crystal	space group	theory	remark	mixing enthalpy with respect to Amm2 Sr3LaRuZnO8 and Amm2 Ba3LaRuZnO8 [meV atom⁻¹]
Ba2SrLaRuZnO8	Amm2	DFT-PBEsol	doubtful: the cell and its end members may not have kept one structure	16.78